Computed values

DFT (LDA) gives In2Ga2Se3S (Fmm2) (remark: doubtful: it includes the strain energy of another functional's geometry) an excess enthalpy over a mechanical mixture of I4/mcm InGaSe2 and I4/mcm InGaS2 of 2.720 meV per atom.